Calculated properties

EAM (force field) run on FeCo₂Ni₃ (space group P2/m) finished: B0 = 169 GPa
PET-MAD-S 1.6 (machine-learned potential) run on TiSiC2 (space group P3m1) finished: B0 = 183 GPa
PET-OMat-S (machine-learned potential) run on Co₂Pd₂SiGe (space group Pm) finished: B0 = 164 GPa
PET-OMAD-S (machine-learned potential) run on Pb₃Ag₃AsP₂ (space group P-6) finished: B0 = 71 GPa